{"compound": "Al4Sb3Se", "space_group": "Cmmm, No. 65", "method": "AM05", "N(E) within ~0.2 eV of E_F [states/eV per atom]": 0.406}
{"compound": "ZrZn2", "space_group": "Fd-3m", "system": "on the lattice of ZrCo2", "method": "BLYP", "N(E) within ~0.2 eV of E_F [states/eV per atom]": 0.993}